{"compound": "FeMnZn₄", "space_group": "P4/mmm", "system": "ε_[100] = +1.6%, uniaxial", "method": "BLYP", "density of states within about 0.2 eV of the Fermi level [states/eV per atom]": 0.556, "spin polarisation near the Fermi level [%]": -26.40, "largest spin moment on one atom [μB]": 2.865}
{"compound": "TiMoS3Te", "space_group": "P3m1", "method": "HSE06", "density of states within about 0.2 eV of the Fermi level [states/eV per atom]": 0.245, "largest spin moment on one atom [μB]": 0.057}
{"compound": "AlNi₂Pd", "space_group": "P4/mmm", "system": "uniaxial [001] strain of -1.5%, laterally clamped", "method": "rSCAN", "density of states within about 0.2 eV of the Fermi level [states/eV per atom]": 0.632, "mean Fermi velocity [10⁵ m/s]": 3.245, "spin polarisation near the Fermi level [%]": -65.12, "largest spin moment on one atom [μB]": 0.405}
{"compound": "AuLaZn₃", "space_group": "I4mm", "system": "using the SrAuZn₃ cell parameters", "method": "HSE06", "density of states within about 0.2 eV of the Fermi level [states/eV per atom]": 0.550}
{"compound": "IrSnTe₄", "space_group": "C2/m", "system": "uniaxial [001] strain of +4.5%, laterally clamped", "method": "r²SCAN+SOC", "density of states within about 0.2 eV of the Fermi level [states/eV per atom]": 0.399}
{"compound": "RaAu2Cl6", "space_group": "Immm", "method": "PBEsol", "density of states within about 0.2 eV of the Fermi level [states/eV per atom]": 0.144}
{"compound": "NiAs-type PtSn", "system": "biaxially strained by -0.75% in the (0001) plane", "method": "r²SCAN", "density of states within about 0.2 eV of the Fermi level [states/eV per atom]": 0.343, "mean Fermi velocity [10⁵ m/s]": 10.32, "energy relative to the unstrained cell [meV/atom]": 1.983, "mean in-plane stress, positive in tension [GPa]": -2.131}
{"compound": "W6PtAg", "space_group": "Pm-3", "method": "r²SCAN+rVV10", "density of states within about 0.2 eV of the Fermi level [states/eV per atom]": 0.846}
{"compound": "RhW₂", "space_group": "Fd3̄m", "method": "rev-vdW-DF2", "density of states within about 0.2 eV of the Fermi level [states/eV per atom]": 0.710}
{"compound": "AlCoIrTi", "space_group": "F4̄3m", "system": "at 8 GPa", "method": "PBEsol", "remark": "doubtful: the average over energy may be far from the value at the Fermi level itself, and can even change the other way", "density of states within about 0.2 eV of the Fermi level [states/eV per atom]": 0.403, "spin polarisation near the Fermi level [%]": 61.86}
{"compound": "Co₄Ga₃Ge", "space_group": "P4/mmm", "system": "ε_[110] = +1%, uniaxial", "method": "HSE12s", "density of states within about 0.2 eV of the Fermi level [states/eV per atom]": 0.351, "spin polarisation near the Fermi level [%]": -41.17, "largest spin moment on one atom [μB]": 2.004, "energy relative to the unstrained cell [meV/atom]": -0.286, "uniaxial stress, positive in tension [GPa]": 0.029}
{"compound": "1T-titanium(IV) telluride", "space_group": "P3̄m1", "system": "applied [11̄00]–[112̄0] shear of +1.5%", "method": "LDA", "density of states within about 0.2 eV of the Fermi level [states/eV per atom]": 0.469, "mean Fermi velocity [10⁵ m/s]": 4.445, "energy relative to the unstrained cell [meV/atom]": 0.600, "shear stress [GPa]": 0.525}
{"compound": "CuO₄Sr₂", "space_group": "I4/mmm", "system": "at 8 GPa", "method": "optB86b-vdW", "density of states within about 0.2 eV of the Fermi level [states/eV per atom]": 0.532}
{"compound": "MgNi", "space_group": "P4/mmm", "method": "MS2", "density of states within about 0.2 eV of the Fermi level [states/eV per atom]": 0.342, "mean Fermi velocity [10⁵ m/s]": 6.151}
{"compound": "AlNiZn", "space_group": "P4₂/mmc", "system": "using the NiZnGa cell parameters", "method": "TM", "density of states within about 0.2 eV of the Fermi level [states/eV per atom]": 0.375, "largest spin moment on one atom [μB]": 0.000}
{"compound": "MnMo₂Ti₃", "space_group": "R3̄m", "method": "PBEsol", "density of states within about 0.2 eV of the Fermi level [states/eV per atom]": 1.022, "shear modulus (Hill average) [GPa]": 65.16, "Young's modulus (Hill average) [GPa]": 174.6, "elastic constant C11 [GPa]": 264.4, "elastic constant C12 [GPa]": 97.70, "elastic constant C13 [GPa]": 165.2}
{"compound": "Zr3RhGa5", "space_group": "P-62m", "method": "HSE06", "density of states within about 0.2 eV of the Fermi level [states/eV per atom]": 0.288}
{"compound": "Ga₃Pd₂Sr", "space_group": "P6/mmm", "method": "WC", "density of states within about 0.2 eV of the Fermi level [states/eV per atom]": 0.566}
{"compound": "Sn4SiGe5", "space_group": "Imm2", "system": "-1% biaxial strain in the (010) plane", "method": "r²SCAN", "density of states within about 0.2 eV of the Fermi level [states/eV per atom]": 0.050, "energy relative to the unstrained cell [meV/atom]": 2.101, "mean in-plane stress, positive in tension [GPa]": -1.230}
{"compound": "AuCa₂NZn", "space_group": "P4/mmm", "method": "PBEsol", "density of states within about 0.2 eV of the Fermi level [states/eV per atom]": 0.526, "shear modulus (Hill average) [GPa]": 39.20, "Young's modulus (Hill average) [GPa]": 99.54, "elastic constant C11 [GPa]": 128.3, "elastic constant C12 [GPa]": 26.91, "elastic constant C13 [GPa]": 49.05}
{"compound": "Hf₃N₄V", "space_group": "Pmm2", "method": "r²SCAN", "density of states within about 0.2 eV of the Fermi level [states/eV per atom]": 0.452}
{"compound": "C₂Ta₃", "space_group": "R3̄m", "method": "PBEsol+SOC", "density of states within about 0.2 eV of the Fermi level [states/eV per atom]": 0.295}
{"compound": "orthorhombic CuO₂Sr", "system": "applied [010]–[001] shear of +2.4%", "method": "r²SCAN+D3(BJ)", "density of states within about 0.2 eV of the Fermi level [states/eV per atom]": 0.167, "energy relative to the unstrained cell [meV/atom]": 2.021, "shear stress [GPa]": 1.921}
{"compound": "SrCu3O4", "space_group": "Cmmm", "system": "-0.5% uniaxial strain along [010]", "method": "TM", "density of states within about 0.2 eV of the Fermi level [states/eV per atom]": 0.390, "largest spin moment on one atom [μB]": 0.000}
{"compound": "Au₂BiGe₂Sb", "space_group": "Pm", "system": "ε_[001] = -0.5%, uniaxial", "method": "PBEsol", "density of states within about 0.2 eV of the Fermi level [states/eV per atom]": 0.436}
{"compound": "MoS₆V₂", "space_group": "R3̄", "method": "rVV10+SOC", "density of states within about 0.2 eV of the Fermi level [states/eV per atom]": 0.638}
{"compound": "AlGa", "space_group": "P-6m2", "system": "on the lattice of MgGa", "method": "vdW-DF3-opt1", "density of states within about 0.2 eV of the Fermi level [states/eV per atom]": 0.440, "mean Fermi velocity [10⁵ m/s]": 14.31}
{"compound": "body-centered cubic gold", "method": "r²SCAN", "density of states within about 0.2 eV of the Fermi level [states/eV per atom]": 0.269, "mean Fermi velocity [10⁵ m/s]": 14.70, "Drude plasma energy (mean over directions) [eV]": 9.425, "resistivity times mean free path, ρλ (mean over directions) [10⁻¹⁶ Ω m²]": 8.261, "measured": "Au (Fm-3m): plasma energy 9.06 eV (Drude fit to measured dielectric function)"}
{"compound": "AuMg₃Pt₂", "space_group": "P4/mmm", "method": "PBEsol", "density of states within about 0.2 eV of the Fermi level [states/eV per atom]": 0.244, "shear modulus (Hill average) [GPa]": 51.80, "Young's modulus (Hill average) [GPa]": 135.7, "elastic constant C11 [GPa]": 186.3, "elastic constant C12 [GPa]": 78.57, "elastic constant C13 [GPa]": 101.1}
{"compound": "NbRu₂Ta₂W", "space_group": "Cmmm", "system": "uniaxial [001] strain of +3%, laterally clamped", "method": "r²SCAN", "density of states within about 0.2 eV of the Fermi level [states/eV per atom]": 0.640, "energy relative to the unstrained cell [meV/atom]": 16.36, "uniaxial stress, positive in tension [GPa]": 10.46}
{"compound": "TiRu2RhAl2", "space_group": "Cmmm", "method": "AM05", "density of states within about 0.2 eV of the Fermi level [states/eV per atom]": 0.429}
{"compound": "MoPTi", "space_group": "Pmmn", "method": "vdW-DF-cx", "density of states within about 0.2 eV of the Fermi level [states/eV per atom]": 0.653}